DFT results

1. tetragonal TaNi6Ga (P4/mmm, tetragonal): r2SCAN lattice constant a 3.602 Å, lattice constant c 7.106 Å, density 10.86 g/cm³, mean distance to the nearest neighbour 2.520 Å, mean distance from Ta to its 12 nearest neighbours 2.548 Å
2. cubic Fe13Ge3 (Pm-3m, cubic), cobalt on the germanium site, 1 of 6 replaced: r2SCAN lattice constant a 5.762 Å, mean distance from the doped site to its 8 nearest neighbours 2.455 Å, change in volume per atom -0.394 %